Calculated properties

Measurements on BeAl2O4 (chrysoberyl, Pnma) find a formation enthalpy of -2300.8 kJ/mol, or -3.4066 eV/atom (298.15 K). We ran PBE0 on hexagonal beryllium aluminium oxide (P63mc) and found that its ΔEf is -3.1 eV per atom.
We ran DFT (PBE) on Gd2CoAlO6 (P21/c) and found that its ΔEf is -2.7 eV per atom.
We ran HSE06 hybrid DFT on orthorhombic CuNa2Se4Ta (Fddd) and found that its ΔEf is -0.9 eV per atom.
When monoclinic Cd2O8Pt3 (C2/m) is calculated with r2SCAN meta-GGA, the ΔEf is -0.8 eV per atom.
When hexagonal Pd2Sn (P-62m) is calculated with DFT (PBE), the ΔEf is -0.5 eV per atom.
We ran r2SCAN meta-GGA on V3NiSb4 (Pma2) and found that its ΔEf is -0.2 eV per atom.
We ran DFT (PBE) on monoclinic CrO6ScV2 (C2/c) and found that its ΔEf is -2.4 eV per atom.
When orthorhombic CoCsO2 (Immm) is calculated with r2SCAN+U, the ΔEf is -1.3 eV per atom.
When tetragonal LiNa2PS4 (I-42m) is calculated with HSE06 hybrid DFT, the ΔEf is -1.0 eV per atom.
We ran r2SCAN+rVV10 on CsAc2CuSe4 (P21/m) and found that its ΔEf is -1.7 eV per atom.
We ran r2SCAN meta-GGA on KSeO3 (P321) and found that its ΔEf is -1.2 eV per atom.
When RbAlF3 (Fm-3m) is calculated with r2SCAN meta-GGA, the ΔEf is -3.0 eV per atom.
When hexagonal Fe3Nb2W2 (P6/mmm) is calculated with r2SCAN meta-GGA, the ΔEf is 0.0 eV per atom.
Experiment gives VB2 (P6/mmm) a formation enthalpy of -203.76 kJ/mol (298 K). We ran DFT (PBE) on hexagonal vanadium diboride and found that its ΔEf is -0.7 eV per atom.
When orthorhombic Cu5Ga3La (Cmcm) is calculated with r2SCAN meta-GGA, the ΔEf is -0.3 eV per atom.
We ran r2SCAN meta-GGA on triclinic O26Sr12 (P-1) and found that its ΔEf is -2.0 eV per atom.